crystal  space group  method  calculated band-gap energy [eV]
Ta4Cr3 intermetallic  P6/mmm, No. 191  r2SCAN  0.0
Ge3(PO4)F3  R3  HSE06  5.6
thallium copper tin bromide TlCu2SnBr8  P-1, No. 2  r2SCAN+rVV10  0.4
copper zinc aluminum sulfide CuZn2AlS4  I-42m, No. 121  HSE06  3.1
Cs6BrCl5  C2/m  HSE06  5.9
C13H20O2  Cc, No. 9  HSE06  5.8
Y2Co2In intermetallic  Immm, No. 71  r2SCAN  0.0
barium arsenide Ba4As  Cm, No. 8  r2SCAN+rVV10  0.0
Cu2MnSbS4  I-42m  HSE06  0.0
lead protactinium vanadium oxide PbPaVO5  C2/c, No. 15  r2SCAN  0.4
VSb3P6O24  R3, No. 146  HSE06  2.9
C12H9EuN2O8  Cc, No. 9  HSE06  1.8
silver lead fluoride Ag3PbF7  Cm, No. 8  HSE06  1.7
Ba2YHO3  P4/nmm  r2SCAN  3.7
Zr2As2SeS  Imm2, No. 44  HSE06  0.0
C6H17Cl3GeO2P2  P-1, No. 2  HSE06  4.6